Simulation summary

Pd1 Ta6 V2 (Immm) / r2SCAN meta-GGA / V/N: 16.6 Å³ per atom
Cr1 Rb1 Se2 (P-3m1) / r2SCAN meta-GGA / V/N: 25.0 Å³ per atom